{"compound": "RuAl", "space_group": "Pm-3m", "system": "Au on Ru's site", "method": "RPBE on r2SCAN geometries", "remark": "not checked against measurements", "solution energy (against bulk Au and bulk Ru) [eV]": -0.12}
{"compound": "In-Ga-Zn oxide (amorphous, 10:1:1 metal atomic ratio)", "system": "O atom (bonded to 4 In; 2.87 Å from the defect) at an O vacancy holding two H (charge 0; as two H on metals; the missing O was bonded to 3 In; nearest metals In at 1.7 Å, In at 2.3 Å, In at 2.3 Å, In at 3.1 Å and In at 3.6 Å)", "method": "r2SCAN", "remark": "not checked against measurements; a learned potential made the glass; with the core hole its sign may differ", "initial-state O 1s binding-energy shift (relative to its element's mean in the defect-free film) [eV]": -0.20, "initial-state O 1s binding-energy shift (relative to the same atom without the defect) [eV]": -0.04}